DFT results

Task: estimate the LAK on r²SCAN geometries result for an O atom (bonded to 1 In, 1 Ga and 1 Zn; 3.36 Å from the defect) at an O vacancy holding one H (charge +1; as H on metal; the missing O was bonded to 3 Ga and 1 Zn; nearest metals Ga at 2.1 Å, Zn at 2.2 Å, Ga at 2.4 Å, Ga at 2.5 Å and Ga at 3.1 Å) in InGaZnO$_{4}$ in a low-density amorphous state at 5.53 g/cm³ (remark: such values missed their lab check; a learned potential made the glass; the structure isn't a minimum in HSE06).
Answer: quadrupole coupling C_Q of ¹⁷O 3.63 MHz

Q: What does DFT-r2SCAN give for an O atom (bonded to 2 Ga and 1 Zn; 3.40 Å from the defect) at an O vacancy holding one H (charge -1; as H on metal; the missing O was bonded to 1 Ga and 3 Zn; nearest metals Zn at 1.4 Å, Zn at 1.4 Å, Zn at 1.6 Å, Zn at 3.4 Å and Zn at 3.4 Å) in amorphous multicomponent oxide with In, Ga and Zn cations in a mole ratio of 1:3:6 (remark: such values missed their lab check; a learned potential made the glass; metals trap two of the electrons, and in HSE06 such forms are almost never as stable as charge +1)?
A: The quadrupole coupling C_Q of ¹⁷O is 5.07 MHz and the field-gradient asymmetry η is 0.12.

Q: What does DFT-r2SCAN give for an O atom (bonded to 1 In and 3 Zn; 3.24 Å from the defect) at interstitial H (charge +1; as a hydroxyl; nearest metals Zn at 2.5 Å, In at 2.7 Å, Ga at 2.8 Å, Ga at 3.0 Å and In at 3.1 Å) in amorphous multicomponent oxide with In, Ga and Zn cations in a mole ratio of 3:1:2 (remark: such values missed their lab check; a learned potential made the glass; the structure isn't a minimum in HSE06)?
A: The quadrupole coupling C_Q of ¹⁷O is 2.00 MHz and the field-gradient asymmetry η is 0.35.

Task: estimate the DFT-r2SCAN result for an O atom (bonded to 1 In and 2 Ga; 3.41 Å from the defect) at an O vacancy (charge 0; the missing O was bonded to 3 In; nearest metals In at 1.7 Å, In at 1.9 Å, In at 2.6 Å, Ga at 3.4 Å and Ga at 3.5 Å) in amorphous In-Ga-O with In:Ga = 1:1 (remark: such values missed their lab check; a learned potential made the glass).
Answer: quadrupole coupling C_Q of ¹⁷O 5.28 MHz and field-gradient asymmetry η 0.37

Q: What does LAK on r²SCAN geometries give for an O atom (bonded to 1 In and 3 Zn; 3.99 Å from the defect) at interstitial H (charge -1; as a hydroxyl; nearest metals In at 2.3 Å, Zn at 2.4 Å, Zn at 2.5 Å, Zn at 2.5 Å and Zn at 2.6 Å) in amorphous In-Zn-O with In:Zn = 1:5 (remark: such values missed their lab check; a learned potential made the glass; metals trap two of the electrons, and in HSE06 such forms are almost never as stable as charge +1; the sign means little, as η is near 1)?
A: The quadrupole coupling C_Q of ¹⁷O is 1.86 MHz.

Task: estimate the HSE06 on r²SCAN geometries result for an O atom (bonded to 3 In; 3.14 Å from the defect) at an O vacancy holding one H (charge -1; as H on metal; the missing O was bonded to 1 In, 1 Ga and 2 Zn; nearest metals Zn at 1.6 Å, In at 2.0 Å, In at 2.2 Å, Zn at 2.3 Å and Ga at 3.0 Å) in amorphous multicomponent oxide with In, Ga and Zn cations in a mole ratio of 4:2:3 (remark: such values missed their lab check; a learned potential made the glass; it may ionize in a larger cell; metals trap two of the electrons, and in HSE06 such forms are almost never as stable as charge +1).
Answer: quadrupole coupling C_Q of ¹⁷O 6.14 MHz

Q: What does DFT-r2SCAN give for an O atom (neighbours Ga at 1.85 Å (which has 4 O), Zn at 1.92 Å (4 O), Zn at 2.15 Å (4 O), Zn at 2.19 Å (4 O); 3.6 Å from the defect) at an O vacancy holding one H (charge -1; as H on metal; the missing O was bonded to 1 In, 1 Ga and 1 Zn; nearest metals Ga at 1.8 Å, Zn at 2.0 Å, In at 2.5 Å, Zn at 3.0 Å and Zn at 3.3 Å) in amorphous multicomponent oxide with In, Ga and Zn cations in a mole ratio of 2:1:2 (remark: such values missed their lab check; a learned potential made the glass; it may ionize in a larger cell; metals trap two of the electrons, and in HSE06 such forms are almost never as stable as charge +1; includes a lasting rearrangement of the glass)?
A: The quadrupole coupling C_Q of ¹⁷O is -3.27 MHz and the field-gradient asymmetry η is 0.28.

Task: estimate the DFT-r2SCAN result for an O atom (bonded to 4 Zn; 3.05 Å from the defect) at an O vacancy (charge +2; the missing O was bonded to 4 Zn; nearest metals Zn at 2.0 Å, Zn at 2.1 Å, Zn at 2.2 Å, Zn at 2.8 Å and Zn at 3.3 Å) in amorphous multicomponent oxide with In, Ga and Zn cations in a mole ratio of 1:1:4 (remark: such values missed their lab check; a learned potential made the glass).
Answer: quadrupole coupling C_Q of ¹⁷O 2.63 MHz and field-gradient asymmetry η 0.45

Q: What does DFT-r2SCAN give for an O atom (bonded to 1 In and 2 Ga; 3.97 Å from the defect) at an O vacancy (charge +2; the missing O was bonded to 2 In, 1 Ga and 1 Zn; nearest metals In at 2.1 Å, Ga at 2.2 Å, Zn at 2.5 Å, Zn at 3.6 Å and In at 3.6 Å) in amorphous multicomponent oxide with In, Ga and Zn cations in a mole ratio of 1:3:2 (remark: such values missed their lab check; a learned potential made the glass)?
A: The quadrupole coupling C_Q of ¹⁷O is 5.90 MHz and the field-gradient asymmetry η is 0.42.

Task: estimate the LAK on r²SCAN geometries result for an O atom (bonded to 1 Ga and 2 Zn; 3.40 Å from the defect) at an O vacancy (charge 0; the missing O was bonded to 2 In and 1 Ga; nearest metals In at 2.0 Å, In at 2.4 Å, Ga at 2.6 Å, Zn at 3.1 Å and In at 3.8 Å) in amorphous multicomponent oxide with In, Ga and Zn cations in a mole ratio of 1:1:2 (remark: such values missed their lab check; a learned potential made the glass).
Answer: quadrupole coupling C_Q of ¹⁷O 4.02 MHz

Task: estimate the DFT-r2SCAN result for an O atom (bonded to 3 In; 2.67 Å from the defect) at interstitial H (charge -1; as a hydroxyl; nearest metals Zn at 2.6 Å, Ga at 2.6 Å, In at 2.8 Å, Ga at 2.9 Å and Zn at 3.3 Å) in amorphous multicomponent oxide with In, Ga and Zn cations in a mole ratio of 3:2:1 (remark: such values missed their lab check; a learned potential made the glass; metals trap two of the electrons, and in HSE06 such forms are almost never as stable as charge +1; includes a lasting rearrangement of the glass).
Answer: quadrupole coupling C_Q of ¹⁷O 5.55 MHz and field-gradient asymmetry η 0.39

Task: estimate the r²SCAN with semicore states result for an O atom (bonded to 4 Ga at 1.88 to 2.07 Å) in amorphous In-Ga-O with In:Ga = 1:2 (undefected host, quenched structure no. 2) (remark: such values missed their lab check; a learned potential made the glass).
Answer: quadrupole coupling C_Q of ¹⁷O 1.91 MHz